Computed values

We ran r2SCAN+rVV10 on a shorted capacitor of polar (Pca21) Hf0.5Zr0.5O2 (001) between W(110) electrodes (8 cation planes thick, ordered alloy, bcc W strained to fit the film, abrupt single-domain model, polarization counted from cubic fluorite, with 1/2 O added and 1/2 H added for each outermost cation at its top interface, polarized toward the top interface, at the interface that the polarization points away from) (remark: not checked against measurements) and found that its number of contacts per unit area between film O and electrode W atoms is 18.9 per nm², its minimum O(film)–W(electrode) interatomic distance d_min is 2.07 angstrom, its average O(film)–W(electrode) bond length is 2.18 angstrom, its number of contacts per unit area between film Hf and electrode W atoms is 15.1 per nm², its minimum Hf(film)–W(electrode) interatomic distance d_min is 2.94 angstrom and its average Hf(film)–W(electrode) bond length is 3.51 angstrom.